SSeSi (P2/m, no. 10) by PBEsol → calculated band gap 0.00 eV
CdPbSnTe3 (P3m1, no. 156), under biaxial strain of +3.6% in the (0001) plane, other dimensions fixed by HSE06 → calculated band gap 0.73 eV
MgZnLa2Ge2 (Immm), on the lattice of MgZnLa2Sn2 by HSE06 → calculated band gap 0.00 eV
NbW7 (P4/mmm, no. 123), +3.6% axial strain along [110] at fixed cross-section by r²SCAN-L → calculated band gap 0.00 eV
C2InSc4Sn (P-6m2, no. 187) by PBEsol → calculated band gap 0.00 eV
CoTa2W2 (I4/mmm, no. 139) by HSE06 (remark: not the ground state) → calculated band gap 0.00 eV
As4CaCo4La (P4/mmm, no. 123) by LDA → calculated band gap 0.00 eV
ordered PbCuCrTe0.5S2.5 (Pm, no. 6) by PBEsol → calculated band gap 0.00 eV
ZnTe (zinc telluride) (P63/mmc, no. 194), 6 GPa by LDA+SOC → calculated band gap 0.00 eV [expt.: ZnTe (F-43m) at ambient pressure: band gap 2.28 eV (298 K)]
NiAs-type BaO (P63/mmc), -0.8% biaxial strain in the (11-20) plane by PBEsol → calculated band gap 2.42 eV [expt.: unstrained BaO (Fm-3m): band gap 3.8 eV]
CsRbK2Sr4Bi4 (I4mm), +1.6% biaxial strain in the (001) plane by MN15-L → calculated band gap 0.62 eV
MnFe2Si (Fm-3m), -2% biaxial strain in the (001) plane by r2SCAN → calculated band gap 0.00 eV